Cs₂SrCl₄ [Pbam]; r2SCAN+rVV10; lowest optical vibration: 27 cm⁻¹; top vibration frequency: 231 cm⁻¹
Sc₃CoC₄ [Immm]; r²SCAN; lowest optical vibration: 222 cm⁻¹; highest vibration at Γ, without the longitudinal shift: 1078 cm⁻¹; root-mean-square frequency of the vibrations: 479 cm⁻¹